DFT results

Compound, Space group, Functional, Highest polar longitudinal frequency [cm-1]
PdP2S6, No. 5, r2SCAN and r2SCAN+rVV10, 596
SnBaO2, No. 14, r²SCAN, 619
Cr2Sr2OSe2F2, No. 139, r2SCAN+U and HSE06, 523
Ge3TeSe2, No. 156, r2SCAN and r2SCAN+rVV10, 204
double perovskite MgBa2TeO6, -, r²SCAN, 701
Dy3CuSiS7, P63, r²SCAN, 574
MoLiS2, No. 2, r²SCAN, 445
Ca2MnSbO6, P21/m, r2SCAN+U and HSE06, 766